Simulation summary

SnBr2I2 (space group C2/c), at 3 GPa | HSE06+D3(BJ) | volume 32.4 Å³/atom
rutile GeO2 (space group P42/mnm, #136) | r2SCAN | lattice constant a 4.411 Å | lattice constant c 2.870 Å | density 6.223 g/cm³ | mean distance to the nearest neighbour 1.877 Å | shortest distance from Ge to its first shell of neighbours 1.877 Å | longest distance from Ge to its first shell of neighbours 1.909 Å; vs lab value: a = 4.394, c = 2.852 Å (rutile), density = 6.239 g/cm³ (α, tetragonal, 293 K)
PdCs2H4 (space group I4/mmm, #139) | HSE06 | volume 25.2 Å³/atom
CsScCdCl6 (space group P312) | GAM | computed smallest direct gap 3.770 eV
Al2PbMn (space group I4/mmm, #139), at the lattice parameters of MnGaAl2 | PBEsol+DMFT | computed band gap 0.00 eV
TiScP2 (space group P4/mmm, #123) | PBEsol | resistivity times mean free path, ρλ (mean over directions) 12.66 10⁻¹⁶ Ω m² | resistivity times mean free path, ρλ (in the basal plane) 13.64 10⁻¹⁶ Ω m² | resistivity times mean free path, ρλ (along c) 11.08 10⁻¹⁶ Ω m² | Poisson's ratio (Hill average) 0.243 | longitudinal speed of sound in a polycrystal 7.574 km/s | transverse speed of sound in a polycrystal 4.415 km/s
Li2GeSSe2 (space group Imm2, #44) | HSEsol | computed smallest direct gap 1.225 eV | hole mass (harmonic mean over directions) 0.711 m_e
AlCo2FeC (space group P4/mmm, #123) | mBEEF | net moment 0.76 μB/atom
In2K3I5 (space group I4/mmm, #139) | PBEsol | bulk modulus 14 GPa
Sc2Te (space group P63mc, #186) | r2SCAN+D3(BJ)-ATM | density of states within about 0.2 eV of the Fermi level 1.305 states/eV per atom
Ni3Sb (space group Pm-3m) | PBEsol (remark: without LO-TO splitting) | top optical phonon 254 cm-1
Ba2CaS3 (space group P-3m1) | SCAN+rVV10 | volume 29.2 Å³/atom